compound & symmetry & case & method & remark & result \\
\hline
initially bare rutile TiO2(110), after replacing 7.8 O per nm² by 2 Cl each & - & 1.15 nm² cell & HSE06//r2SCAN+rVV10 & a rebuilt layer, which a real surface needn't reach; sensitive to the slab's thickness & vacuum level shift relative to the unmodified surface, referenced to the electrostatic potential deep in the slab 1.38 eV \\
gaseous AlH2(OSiMe3)⁺ & - & doublet, cation of: dihydrido(trimethylsiloxo)aluminium & ωB97X-D3(BJ) & - & net atomic charge of aluminum in the Hirshfeld scheme 0.66 e; Hirshfeld charge on each terminal H atom bonded to the central Al -0.13 e; Hirshfeld charge on the trimethylsiloxo ligand 0.60 e; Hirshfeld Nα − Nβ for the Al atom 0.00; Hirshfeld spin population of each monatomic H ligand on the central Al 0; Hirshfeld spin population on the trimethylsiloxo ligand 0.99 \\
gas-phase reaction e + ZrH2F2 → ZrHF2 + H⁺ + 2e & - & - & ωB97M-V//ωB97X-D3(BJ) & not checked against measurements & minimum energy thermochemically required for the reaction at 0 K 16.60 eV \\
amorphous Si3N4 with surface densities of 4.3 NH2 and 4.3 NH per nm² & - & reaction N-H* + Hf(NMe2)4 → N-Hf(NMe2)3* + HNMe2 (Hf(NMe2)4 = tetrakis(dimethylamido)hafnium) at a full inhibitor layer of hexafluoroacetylacetone (enol) (bound by Hhfac + NH2* → C5HO2F6* + NH3; 1.7 per nm²), 1.16 nm² supercell & rev-vdW-DF2//r2SCAN+rVV10 & not checked against measurements; its edge-sharing tetrahedra may be unusually reactive; one patch of a glass that a learned potential made; the slab has a lower form & transition-state energy relative to the separated reactants 1.63 eV; transition-state energy relative to the adsorbed state 2.20 eV; shift of the transition-state energy by the inhibitor, inhibited less uninhibited surface, each at its best site 2.26 eV; overall reaction energy, separated reactants to separated products 1.79 eV \\
amorphous InGaZnO4 & - & Zn atom (bonded to 4 O; 2.86 Å from the defect) at interstitial H (charge -1; as a hydroxyl; nearest metals Zn at 2.4 Å, Ga at 2.5 Å, Ga at 2.7 Å, Zn at 2.9 Å and Zn at 2.9 Å) & HSE06 on r2SCAN geometries & such values missed their lab check; a learned potential made the glass; it may ionize in a larger cell; metals trap two of the electrons, and in HSE06 such forms are almost never as stable as charge +1 & ⁶⁷Zn C_Q -19.9 MHz \\
diamond cubic Si & Fd-3m, #227 & Co(i), μ_tot(q = +1) = 2 μB, μ_tot(q = 0) = 1 μB & DD-r2SCAN & the spin is unsure; such values missed their lab check & vertical emission energy for recombination of a conduction band electron with the defect in charge state +1 0.12 eV; vertical photoionisation energy for electron release from charge state 0 0.32 eV; vertical emission energy for recombination of a valence band hole with the defect in charge state 0 0.83 eV; vertical hole photoionization energy of the defect in charge state +1 1.03 eV \\
interfacial B in the Cu(111)/N-TiN(111) coincidence interface (N-terminated TiN) & - & Γ = 1/0.66 atoms/nm², 4:3 interface supercell, twisted by 30°, TiN lattice strained -2.4% and -2.4% & DFT (r2SCAN) & this method missed its lab check; an idealized interface, with no sites tried inside the TiN & solute-induced change in the work of separation per solute atom in the Rice-Wang model, solute on the Cu side after fracture (negative = embrittling) 1.14 eV; solute-induced change in work of separation, with the solute on the Cu side after fracture 0.27 J m-2 \\
electron-induced dipolar dissociation of gaseous RuOF into F⁻ and RuO⁺ & - & - & CCSD(T)//ωB97X-D3(BJ) & not checked against measurements; some of this molecule's thresholds have a large triples correction; a ground state's spin is unsure; spin-contaminated & minimum energy thermochemically required for the reaction at 0 K 10.02 eV \\
hydroxylated α-Al2O3(0001) with a bridging OH density of 15.3 nm⁻² & - & band of the O-H stretch of hydrogen-bonded OH bonded to two Al and Hf (the higher in wavenumber of 2 such; one mode per cell) at the reacting site after the step O-HfCl3* + H2O → O-HfCl2(OH)* + HCl (earlier: HfCl4 binds at O-H and loses Cl as HCl), cell area 1.4 nm² & rev-vdW-DF2 & the product may have lower forms & avg. bond length (stretching bonds) 0.997 Å \\
the gas-phase reaction Al(CH3)3 + Si(OH)(NH2)3 → Al(OSi(NH2)3)(CH3)2 + CH4 & - & second reactant: a molecular model of a silanol on nitride; surface modeled: silicon nitride & ωB97X-D3(BJ) & the new group bends back onto the metal, which a surface may not allow & entropy of reaction at 298 K and 1 bar -54.3 J/(mol K); change in zero-point energy on reaction 5.9 kJ/mol \\
extra Bi atom in OSG (SiCOH) in which one quarter of the bridges are CH2 & - & q = -1, EF = Eg/2 above the VBM, average of the lowest-energy sites of all cells & DFT (r2SCAN) & not checked against measurements; the glass is a bond-switching model & solution energy with bulk bismuth as the reference state 3.65 eV; solution energy relative to an isolated Bi atom 1.37 eV \\
zinc blende Al0.67Sc0.33N with Be on 2.08% of the cation sites and O on 2.08% of the anion sites & - & stress-free, one quasi-random Al31Sc16BeN47O cell & HSE06 on r2SCAN+rVV10 geometries & not checked against measurements & valence band edge relative to the wurtzite VBM, with levels aligned at the anions -0.17 eV; ΔEc relative to wurtzite (anion-aligned) -0.73 eV \\